First-principles data

I adatom layer on the Si-terminated (112) face of tetragonal-phase MoSi2, slab area 1.24 × 10⁻¹⁴ cm² per cell; optB88-vdW//rev-vdW-DF2 (remark: not checked against measurements; the surface itself rearranges); E_form per adsorbate (mean, 5.6 nm⁻², I2(g) reference): -1.40 eV; E_form per adsorbate (mean, 6.5 nm⁻², I2(g) reference): -1.30 eV; E_form per adsorbate (mean, 7.3 nm⁻², I2(g) reference): -1.23 eV; E_form per adsorbate (mean, 8.1 nm⁻², I2(g) reference): -1.11 eV; E_form per adsorbate (mean, 8.9 nm⁻², I2(g) reference): -0.90 eV; E_form per adsorbate (mean, 9.7 nm⁻², I2(g) reference): -0.76 eV
non-crystalline InGaZnO4, O atom (bonded to 2 In, 1 Ga and 1 Zn; 3.87 Å from the defect) at an O vacancy holding one H (charge +1; as H on metal; the missing O was bonded to 1 In, 1 Ga and 1 Zn; nearest metals Ga at 1.8 Å, Zn at 2.1 Å, In at 2.4 Å, Zn at 3.0 Å and Ga at 3.5 Å); HSE06 on r2SCAN geometries (remark: such values missed their lab check; a learned potential made the glass; includes a lasting rearrangement of the glass); ¹⁷O C_Q: -2.42 MHz
SiO2 on the polar faces of GaN, N atom (bonded to 1 H at 1.00 Å and 3 Ga at 1.95 to 1.96 Å; bonded to the added H; 6.2 Å into the GaN from the interface at the N face (000-1) of GaN) at interstitial H (charge +1; 5.2 Å into the GaN from the interface at the N face (000-1) of GaN) in a stack; HSE06 ΔSCF (remark: atoms' shifts narrowly missed their lab check; one small model of the interface); XPS binding-energy shift of N 1s from the same atom's defect-free value: 1.20 eV
the reactant complex of the gas-phase reaction MoCl5 + Si(NH2)4 → Mo(NHSi(NH2)3)Cl4 + HCl, doublet; second reactant: a molecular model of an amino group; surface modeled: silicon nitride; ωB97X-D3(BJ); entropy relative to the separated reactants at 298 K and 1 bar: -179.3 J/(mol K); Hirshfeld fragment charge (first reactant): -0.17 e; excess of spin-up over spin-down electrons on the first reactant's atoms: 1.00
non-crystalline In–Ga–Zn oxide with [In]:[Ga]:[Zn] = 1:1:2, O atom (bonded to 2 In, 1 Ga and 1 Zn at 1.89 to 2.36 Å), pristine, quenched model 1; HSE06 on r2SCAN geometries (remark: such values missed their lab check; a learned potential made the glass); ¹⁷O C_Q: 4.08 MHz
C_B defect in a freestanding h-BN monolayer; HSE06; lowest-energy charge state for a mid-gap Fermi level: 1 e; stable charge state, max.: 1 e; q_min (stable charge states): 0.00 e
initially bare α-Al2O3(0001), after replacing 2.9 O per nm² by 2 Br each, 1.37 nm² cell; r2SCAN+rVV10 (remark: a rebuilt layer, which a real surface needn't reach); shift of the vacuum level from the unmodified surface, relative to the potential deep in the slab: 3.09 eV
the aqueous cleavage of the Si-N bond of Si(NH2)3-NHCH3 (a cluster model of SiCN) by H3PO4, 3 further explicit waters, etchant at 1 mol/L, associative path; ωB97M-V/C-PCM//B3LYP-D4 (remark: this method missed its lab check); free energy of the pre-reaction complex with respect to the isolated reactants at 25 °C: -23.3 kJ/mol; relative Gibbs energy of TS1 (Si-O bond forming and H transfer, 25 °C, separated reactants taken as zero): 7.0 kJ/mol; free-energy difference at 25 °C (first intermediate, an adduct, minus separated reactants): -80.9 kJ/mol; ΔG of TS2 vs. separated reactants (H transfer, 25 °C): -44.0 kJ/mol; Gibbs free energy change from the separated reactants to the second intermediate, an adduct, at 25 °C: -51.3 kJ/mol; ΔG(isolated reactants → TS3) at 25 °C with the Si-O bond forming in TS3: -28.1 kJ/mol